Al3PAsSb (P3m1) by PBEsol+D3 → formation energy per atom -0.3 eV per atom